LaLuCu₂O₂Se₂ in #99 by PBEsol → lowest optical phonon at the zone centre (negative if imaginary) 54.52 cm⁻¹
SrCa₃Ag₆In₂ in #6 by PET-OMat-S (machine-learned potential) → shear modulus (Hill average) 13.89 GPa, Young's modulus (Hill average) 37.69 GPa, highest zone-centre vibration of the computed cell 171.6 cm⁻¹, energy of mixing from Sr2Ag3In and Ca2Ag3In in the Cm structure 2.933 meV/atom, Poisson's ratio (Hill average) 0.357, longitudinal speed of sound in a polycrystal 3.248 km/s
CsSbBr6 in R-3 by PET-OMat-S (machine-learned potential) (remark: without LO-TO splitting) → top optical phonon 209 cm-1
RuPt₂Zn in #119 by HSE06 (remark: without LO-TO splitting) → top optical phonon 222 cm-1
Zn₄SnSb in #123 by PBEsol → volume 21.1 Å³/atom
TaNb₂S₆ in #8 by optPBE-vdW → energy of formation -1.20 eV/atom
Y2PtP in Amm2 by SCAN → calculated band gap 0.00 eV
platinum digermanide in #225 by rev-vdW-DF2 → lowest optical phonon at the zone centre (negative if imaginary) 151.8 cm⁻¹
AuInS₄ in #12 by PBEsol → calculated band gap 0.00 eV
Mg2PbSiBi4 in I-4 by PBEsol → volume 35.7 Å³/atom
CsSnGaCl6 in P312 by MS-B86bl → mean electron mass 1.92 m_e
RbAlSi in P63/mmc by revPBE0 → calculated smallest direct gap 1.811 eV